DFT results

Calculations on interstitial N in wurtzite ZnO [P63mc] (charge 0, spin 1/2, about Cs symmetry, nucleus: Zn with 1 N at 1.94 Å and 3 O at 1.97 to 1.99 Å, 1.94 Å from the atom with the most spin) with r2SCAN on HSE06 geometries yield a quadrupole coupling eQVzz/h of ⁶⁷Zn of -12.2 MHz and a net spin on the atom (in its Voronoi cell) of 0.012 electrons. Calculations on Mn on Ga's site next to Zn on Ga's site in wurtzite GaN [P63mc] (charge +1, spin 1, about Cs symmetry, nucleus: Zn with 4 N at 1.99 to 2.18 Å, part of the defect, 3.24 Å from the atom with the most spin) with r2SCAN on HSE06 geometries yield a quadrupole coupling eQVzz/h of ⁶⁷Zn of 30.6 MHz and a net spin on the atom (in its Voronoi cell) of 0.005 electrons. With DD-PBE0 on HSE06 geometries, we obtain for a tungsten-for-indium substitution adjacent to interstitial fluorine in indium gallium zinc oxide (InGaZnO₄) [P2/m, monoclinic] (Ga and Zn ordered in rows, charge +1, spin 1/2, on the In site with 6 O at a mean 2.19 Å, about Cs symmetry, nucleus: Zn with 4 O at 1.96 to 2.05 Å, 3.52 Å from the atom with the most spin, mean of 2 alike) (remark: sensitive to the k-mesh) a quadrupole coupling eQVzz/h of ⁶⁷Zn of 11.1 MHz and a net spin on the atom (in its Voronoi cell) of 0.001 electrons. Calculations on a germanium-for-indium substitution adjacent to a zinc-for-indium substitution in bixbyite diindium trioxide (charge +1, spin 1/2, on the In site with 6 O at a mean 2.18 Å and the In site with 6 O at a mean 2.19 Å, about C1 symmetry, nucleus: Zn with 5 O at 2.04 to 2.19 Å, part of the defect, 2.19 Å from the atom with the most spin) with HSE06 (remark: a lower, rearranged state exists) yield a quadrupole coupling eQVzz/h of ⁶⁷Zn of -14.9 MHz, a field-gradient asymmetry η of 0.35, a net spin on the atom (in its Voronoi cell) of 0.005 electrons, a net s spin on the atom (in its PAW sphere) of -0.010 electrons, a net p spin on the atom (in its PAW sphere) of -0.006 electrons and a net d spin on the atom (in its PAW sphere) of 0.024 electrons. With PBEsol on HSE06 geometries, we obtain for a carbon-for-oxygen substitution adjacent to a zinc-for-aluminum substitution in alpha-aluminum(III) oxide (charge 0, spin 1/2, about C1 symmetry, nucleus: Zn with 4 O at 1.93 to 2.11 Å, part of the defect, 2.46 Å from the atom with the most spin) (remark: this charge is never the stable one) a quadrupole coupling eQVzz/h of ⁶⁷Zn of 19.3 MHz and a net spin on the atom (in its Voronoi cell) of 0.041 electrons.